DFT results

* WSSe in P3̄m1, trigonal, nanosheet, 2 layers thick: PBE+D3(BJ) cleavage energy E_cl 0.6 J m-2
* HgTeWO₆ in P4̄2₁m, tetragonal: PET-OMAD-S (machine-learned potential) elastic stiffness constant C44 9.51 GPa
* (110) zincblende GaSb surface in F4̄3m, cubic, film thickness 6.6 Å: DFT-PBE CBM depth below vacuum 4.5 eV; vs experiment: electron affinity 4.06 eV (single crystal, (110) face, photoelectric threshold minus gap)
* Ni₂AlAs in Pmn2₁, orthorhombic: PET-OMat-S (machine-learned potential) bulk elastic modulus 129 GPa
* (112̄0) ordered Ta₀.₅Nb₀.₅N surface in P6̄m2, hexagonal, film thickness 5.9 Å: PET-OMAD-S (machine-learned potential) E_surf 2.5 J m-2
* Ti2SiGe3 in C2, (100) surface, 6.4 Å film: DFT-PBE E_vac − E_F 4.1 eV
* ordered Ge₀.₅Sn₂.₅N₄ in Pm, monoclinic: DFT-PBE atomic volume 16 A^3/atom
* (100) Y₂ScInN₄ surface in I4̄m2, tetragonal, film thickness 9.6 Å: DFT (LDA) (remark: doubtful: it includes the strain energy of another functional's geometry) E_surf 1.2 J m-2